At the PBEsol on HSE06 geometries level, Mg on Ti's site next to a vacancy of O in rutile TiO2 (P42/mnm) (charge -1, spin 1/2, about C1 symmetry, nucleus: Ti with 6 O at 1.92 to 2.00 Å, 3.58 Å from the atom with the most spin, mean of 2 alike) (remark: hardly checked against measurements for such a metal; the orbital term is left out, and may be large) shows an axial ⁴⁷Ti hyperfine coupling b (A∥ = a + 2b) of -0.34 MHz.